Computed values

Within DFT (PBE), a two-dimensional structure of ordered WS<sub>1.5</sub>Se<sub>0.5</sub> (+1% equibiaxial in-plane strain) (remark: doubtful) is found to have an ionization potential of 5.71 eV.
Within HSEsol, a sheet of BiIn2SbTe6 (-1% uniaxial strain along a shortest lattice vector) (remark: doubtful: the step to a band edge, which was taken from another method's bands, may not hold here) is found to have an ionization potential of 5.54 eV.
Within DFT (LDA), a sheet of InNbS4 is found to have an ionization potential of 6.31 eV.
Within revPBE, a two-dimensional structure of ScAsSe<sub>2</sub>Te (remark: doubtful) is found to have an ionization potential of 4.55 eV.
A two-dimensional structure of SnScSbTe<sub>4</sub> was studied in DFT (r2SCAN) (remark: doubtful), where its ionization potential equals 4.28 eV.
A two-dimensional structure of GeBi<sub>2</sub>Te<sub>4</sub> was studied in PW91, where its ionization potential equals 5.18 eV.
A two-dimensional structure of BiSbTe<sub>3</sub> (+1.5% equibiaxial in-plane strain) was studied in PBE+D3 (remark: doubtful), where its ionization potential equals 4.42 eV.
Within HSE06@PBE, a two-dimensional structure of GeS (-1.2% equibiaxial in-plane strain) is found to have an ionization potential of 4.57 eV.
A two-dimensional structure of ordered W<sub>0.5</sub>Mo<sub>0.5</sub>O<sub>3</sub> (-2.4% uniaxial strain along the shortest lattice vector) was studied in DFT (PBE) (remark: doubtful), where its ionization potential equals 8.24 eV.
A two-dimensional structure of MoSe<sub>2</sub> (in-plane uniaxial ε = +1%, ⊥ shortest lattice translation) was studied in DFT (PBE), where its ionization potential equals 5.34 eV.
Within PW91, a two-dimensional structure of HfSeTe (+6% equibiaxial in-plane strain) (remark: doubtful) is found to have an ionization potential of 5.38 eV.
Within PBEsol+D3(BJ), a two-dimensional structure of TlGaSSe (remark: doubtful) is found to have an ionization potential of 5.64 eV.
A two-dimensional structure of ordered In<sub>0.5</sub>Ga<sub>0.5</sub>Se<sub>0.5</sub>Te<sub>0.5</sub> was studied in HSE06@PBE (remark: doubtful), where its ionization potential equals 5.81 eV.
A two-dimensional structure of La<sub>2</sub>GeBr<sub>2</sub> was studied in DFT (r2SCAN), where its ionization potential equals 4.89 eV.
Within DFT (PBE), a two-dimensional structure of ZrMoS<sub>4</sub> (+2% equibiaxial in-plane strain) is found to have an ionization potential of 6.25 eV.
A two-dimensional structure of ordered GeS<sub>0.5</sub>Se<sub>0.5</sub> was studied in HSE06@PBE, where its ionization potential equals 4.47 eV.
Within DFT (PBEsol), an atomically thin sheet of Zr2As2ClBr (remark: doubtful) is found to have an ionization potential of 5.06 eV.
A two-dimensional structure of ordered W<sub>0.5</sub>Mo<sub>0.5</sub>SSe (+2.25% equibiaxial in-plane strain) was studied in DFT (PBEsol), where its ionization potential equals 5.54 eV.
A two-dimensional structure of MoSeTe was studied in hybrid DFT (HSE06), where its ionization potential equals 5.36 eV.
Within hybrid DFT (HSE06), a two-dimensional structure of PbS is found to have an ionization potential of 4.71 eV.
A two-dimensional structure of Hf<sub>3</sub>S<sub>4</sub>Se<sub>2</sub> was studied in HSE06@PBE, where its ionization potential equals 6.32 eV.
A two-dimensional structure of GeSSe was studied in DFT (PBEsol) (remark: doubtful), where its ionization potential equals 5.59 eV.
A two-dimensional structure of ordered Sb<sub>2</sub>Se<sub>1.5</sub>Te<sub>1.5</sub> (uniaxially strained by +2.25% along a shortest lattice vector, transverse dimensions unchanged) was studied in DFT (PBEsol), where its ionization potential equals 5.32 eV.
A two-dimensional structure of HfSnS<sub>2</sub>Se<sub>2</sub> was studied in MS2 (remark: doubtful), where its ionization potential equals 6.26 eV.